{"compound": "O vacancy at the 180° domain boundary on the (100) plane in polar Pca2₁ HfO2", "system": "with the tetragonal pattern reversed and the polar layers in register, charge 0, defect at (0.25, 0.75, 0.25) of the non-polar parent's cell, 3-fold O site, one defect per 51 Å² of wall", "method": "r²SCAN on r²SCAN+rVV10 geometries", "remark": "not checked against measurements; the wall slides freely from some places", "binding energy to the wall (positive if they attract) [eV]": 0.338}
{"compound": "O vacancy at the 180° domain boundary on the (100) plane in polar Pca2₁ Hf0.5Zr0.5O2", "system": "with the tetragonal pattern reversed and the polar layers in register, cations ordered in planes that alternate along c, charge +2, defect at (0.25, 0.75, 0.25) of the non-polar parent's cell, 3-fold O site, one defect per 51 Å² of wall", "method": "r²SCAN+rVV10", "remark": "not checked against measurements; the wall slides freely from some places; the wall is held partway through a step, so it depends on the defects' spacing; uncorrected for its images' field, which can attract the wall", "binding energy to the wall (positive if they attract) [eV]": 1.082}
{"compound": "polar orthorhombic Pca2₁ HfO2 with Y on an Hf site paired with a vacant O site at the 180° domain wall on (010)", "system": "Pbca-type DW (tetragonal-mode reversal, no polar-layer shift), charge state +1, complex at (0, 0, 0) and (-0.25, -0.25, -0.25) of the nonpolar parent, 3-coordinate O site, 53 Å² of DW per complex", "method": "r²SCAN on r²SCAN+rVV10 geometries", "remark": "not checked against measurements; uncorrected for its images' field, which can attract the wall", "binding energy to the wall (positive if they attract) [eV]": -0.012, "size of its energy difference between the two domains [eV]": 0.637}
{"compound": "scandium substituting for aluminum at the 180-degree domain wall on (21-30) in wurtzite AlN", "system": "IDB* with kinks every 2½ cells, wall stepping by motion of these kinks, -2% biaxial strain perpendicular to the polar axis, charge state 0, one defect per 81 Å² of wall area", "method": "r²SCAN+rVV10", "remark": "not checked against measurements", "binding energy to the wall (positive if they attract) [eV]": 0.038, "size of its energy difference between the two domains [eV]": 0.000}